We ran GGA-PBE on Er2Yb2Mg3 [I4/mmm] and found that its D_calc is 6.23 g cm⁻³, its energy relative to the most stable decomposition products is 22 meV per atom and its total DOS at the Fermi energy is 1.35 per eV per atom.

We ran r2SCAN+rVV10 on K3TlBr4 [#221] and found that its D_calc is 3.78 g cm⁻³, its energy relative to the most stable decomposition products is 6 meV per atom and its cohesive energy is 3.10 eV atom⁻¹.

We ran r²SCAN on Au2InGa2 [#194] and found that its D_calc is 10.69 g cm⁻³, its energy relative to the most stable decomposition products is -18 meV per atom, its cohesive energy is 3.25 eV atom⁻¹ and its total DOS at the Fermi energy is 0.32 per eV per atom.

We ran r²SCAN on AcMnO3 [#221] and found that its D_calc is 8.81 g cm⁻³, its cohesive energy is 6.07 eV atom⁻¹ and its total DOS at the Fermi energy is 0.10 per eV per atom.

We ran r²SCAN on Mg2Mn2NiAs3 [P63/mmc] and found that its D_calc is 5.08 g cm⁻³, its cohesive energy is 3.38 eV atom⁻¹ and its total DOS at the Fermi energy is 0.33 per eV per atom.

When K3TbAs2 [#164] is calculated with r2SCAN+rVV10, the D_calc is 2.73 g cm⁻³ and the total DOS at the Fermi energy is 0.552 per eV per atom.

When TlF [P63/m] is calculated with r2SCAN+rVV10, the D_calc is 7.90 g cm⁻³ and the cohesive energy is 3.44 eV atom⁻¹. As measured, TlF (Pbcm) has a density of 8.23 g/cm³ (277 K) and a cohesive energy of 582 kJ/mol (heats of formation).

We ran r²SCAN on CuFe5O8 [#216] and found that its D_calc is 5.29 g cm⁻³, its cohesive energy is 5.07 eV atom⁻¹ and its total DOS at the Fermi energy is 0.115 per eV per atom.

We ran r2SCAN+U on TlCoCl3 [#62] and found that its D_calc is 5.22 g cm⁻³ and its energy relative to the most stable decomposition products is 26 meV per atom.

We ran r²SCAN on ScZrAu2Si2 [P-6m2] and found that its D_calc is 9.26 g cm⁻³, its cohesive energy is 5.02 eV atom⁻¹ and its total DOS at the Fermi energy is 0.39 per eV per atom.

When Li3Sn [#225] is calculated with r²SCAN, the D_calc is 3.27 g cm⁻³, the energy relative to the most stable decomposition products is 11 meV per atom, the cohesive energy is 2.41 eV atom⁻¹ and the total DOS at the Fermi energy is 0.32 per eV per atom.

When PdAu2Cl4 [P-1] is calculated with r2SCAN+rVV10, the D_calc is 6.55 g cm⁻³, the energy relative to the most stable decomposition products is 21 meV per atom and the cohesive energy is 2.94 eV atom⁻¹.

We ran r²SCAN on CaC3 [#71] and found that its D_calc is 2.60 g cm⁻³, its cohesive energy is 6.21 eV atom⁻¹ and its total DOS at the Fermi energy is 0.23 per eV per atom.

We ran r²SCAN on RbMnAs [#129] and found that its D_calc is 4.44 g cm⁻³, its energy relative to the most stable decomposition products is -137 meV per atom and its cohesive energy is 2.94 eV atom⁻¹.

We ran r²SCAN on InReO4 [#88] and found that its D_calc is 5.77 g cm⁻³, its energy relative to the most stable decomposition products is 192 meV per atom and its cohesive energy is 5.13 eV atom⁻¹.

When Cu3PS4 [I-42m] is calculated with r2SCAN+rVV10, the D_calc is 4.28 g cm⁻³, the energy relative to the most stable decomposition products is 7 meV per atom and the cohesive energy is 3.90 eV atom⁻¹.

We ran r2SCAN+rVV10 on Sr3UO6 [#14] and found that its D_calc is 6.21 g cm⁻³, its energy relative to the most stable decomposition products is -34 meV per atom and its cohesive energy is 6.28 eV atom⁻¹.

When MgPH2Br [#59] is calculated with r²SCAN, the D_calc is 2.11 g cm⁻³, the energy relative to the most stable decomposition products is 32 meV per atom and the cohesive energy is 2.86 eV atom⁻¹.

When Cs2TcI4Cl2 [#139] is calculated with r2SCAN+rVV10, the D_calc is 4.59 g cm⁻³, the energy relative to the most stable decomposition products is 23 meV per atom and the cohesive energy is 3.09 eV atom⁻¹.

When ScAsO4 [#88] (spin polarization neglected) is calculated with r²SCAN, the D_calc is 4.93 g cm⁻³ and the cohesive energy is 5.51 eV atom⁻¹.

We ran r2SCAN+rVV10 on LiYSe2 [P63mc] and found that its D_calc is 4.21 g cm⁻³ and its cohesive energy is 4.77 eV atom⁻¹.

When La4BiO4Br [#12] is calculated with r²SCAN, the D_calc is 6.67 g cm⁻³ and the cohesive energy is 6.21 eV atom⁻¹.

We ran r²SCAN on BaHg2In2 [I4/mmm] and found that its D_calc is 8.84 g cm⁻³, its energy relative to the most stable decomposition products is -10 meV per atom, its cohesive energy is 2.05 eV atom⁻¹ and its total DOS at the Fermi energy is 0.41 per eV per atom.

We ran r2SCAN+D4 on CuCO2F [#121] and found that its D_calc is 3.05 g cm⁻³ and its energy relative to the most stable decomposition products is 193 meV per atom.